Calculated properties

crystal  symmetry  system  lab value  functional  remark  result
ScGaN2  No. 123  -  -  DFT-LDA  -  enthalpy of formation -1.2 eV atom⁻¹
MgS2  R-3m  -  -  r²SCAN  -  computed direct band gap 1.418 eV
CsCuI3  P63/mmc  -  -  r²SCAN+rVV10  -  DOS within ~0.2 eV of E_F 0.894 states/eV per atom
Sc3In2N5  C2/m  -1.5% uniaxial strain along [001]  -  GGA-PBE  -  cell parameter a 10.68 Å; lattice parameter b 3.269 Å; unit-cell edge length c 7.837 Å; calculated density 6.025 g/cm³; average distance from each atom to its closest neighbor 2.249 Å; distance from nitrogen to the closest atom in its first coordination shell 2.223 Å
PdSTe  No. 156  -  -  DFT-LDA  doubtful  mean Fermi speed 5.304 10⁵ m/s
zinc-blende CdTe  F-43m  -  band gap 1.4 eV (zincblende)  PBE+D3  -  computed direct band gap 0.576 eV
elpasolite Cs2LiYCl6  Fm-3m  +1% uniaxial strain along [110]  -  GGA-PBEsol  doubtful  harmonic mean of the directional hole effective masses 1.507 m0
ZnV2O6  No. 5  -  -  GGA-PBE  doubtful  electron effective mass m* 3.57 m0
Fe4Pd  No. 166  -  -  r²SCAN  -  total magnetic moment per atom 2.4 μB per atom
Ge3Si  R-3m  -  -  Tersoff (force field)  without LO-TO splitting  ω_max(Γ) 498 cm^-1
AuBiH4  No. 65  P = 2 GPa  -  optB88-vdW  -  mean atomic volume 13 Å^3/atom
Li8WO6  No. 148  (0001) biaxial strain, ε = +1.5%  -  MACE-MPA-0 (machine-learned potential)  -  mean atomic volume 9 Å^3/atom
SnGeCO  R3m  -  -  revPBE  -  computed direct band gap 1.633 eV
La2Si3N4O3  P-421m  -  -  GGA-PBE  -  electron effective mass m* 1.20 m0
LaIn3  Pm-3m  -  -  GGA-PBEsol  -  mean atomic volume 26 Å^3/atom
ScLuTi2O6  No. 164  (10-10) biaxial strain, ε = +2.4%  -  SevenNet-l3i5 (machine-learned potential)  -  strain energy per atom 10.34 meV atom⁻¹; average in-plane stress (tensile positive) 5.620 GPa
GaAl2Sb3  P3m1  -1.2% uniaxial strain along [0001]  -  HSE06@PBE  -  computed VBM–CBM gap 0.9 eV
C2Si3  No. 8  -1.2% uniaxial deformation along [100]  -  GGA-PBEsol  -  DOS within ~0.2 eV of E_F 0.129 states/eV per atom; strain energy per atom 1.522 meV atom⁻¹; uniaxial stress (+ tensile, − compressive) -3.450 GPa
LiAgTe  No. 129  -  -  GGA-PBEsol  -  mean atomic volume 20 Å^3/atom
AlSb2PTe5  No. 156  -  -  rev-vdW-DF2  -  DOS within ~0.4 eV of E_F 0.373 states/eV per atom
Sn5MgO6  P4mm  -  -  DFT-LDA  -  computed VBM–CBM gap 0.3 eV
MgCdSTe  P3m1  +3% biaxial strain in the (0001) plane, other dimensions held  -  PBE+D3(BJ)  -  lowest zone-center optical phonon frequency (negative if imaginary) 39.97 cm^-1
MgCdS2  No. 160  +2% biaxial strain in (0001), no Poisson relaxation  -  GGA-PBEsol  -  average distance from each atom to its closest neighbor 2.495 Å; distance from magnesium to the closest atom in its first coordination shell 2.467 Å; longest Mg bond length in the first coordination shell 2.500 Å
SrSi2Ge  No. 123  P = 0.5 GPa  -  MS2  doubtful  DOS within ~0.2 eV of E_F 0.260 states/eV per atom; mean Fermi speed 6.410 10⁵ m/s
WTi2SnS8  No. 12  -2% uniaxial deformation along [001]  -  GGA-PBE  -  longest Ti bond length in the first coordination shell 2.462 Å; avg. transverse strain ε_T 0.389 %
MgCdSSe  No. 156  -  -  GW (G₀W₀@PBE)  -  computed direct band gap 2.325 eV
InPt2  No. 227  -  -  PET-OMAD-S (machine-learned potential)  -  longitudinal sound speed in the polycrystalline material 3.650 km/s; aggregate shear-wave velocity V_S 1.490 km/s; elastic Debye temperature θ_D 193.0 K
HgZnSe2  P3m1  +1.6% biaxial strain in the (10-10) plane  -  r²SCAN  -  mean atomic volume 26 Å^3/atom
filled skutterudite LaRu4As12  Im-3  -  a = 8.508 Å (filled skutterudite)  GGA-PBEsol  -  calculated density 7.802 g/cm³; average distance from each atom to its closest neighbor 2.484 Å; cell parameter a 8.499 Å; mean distance between the arsenic site and the 4 closest atoms 2.500 Å
NiMoAl10  P312  -0.5% biaxial strain in the (0001) plane  -  EAM (force field)  -  strain energy per atom 0.378 meV atom⁻¹; average in-plane stress (tensile positive) -0.764 GPa
NiAg2  No. 71  -  -  GGA-PBE  doubtful  DOS within ~0.2 eV of E_F 0.598 states/eV per atom
AgInSe2  No. 156  -  AgInSe2 (I-42d): formation enthalpy -241.8 kJ/mol  RPBE  -  enthalpy of formation -0.3 eV atom⁻¹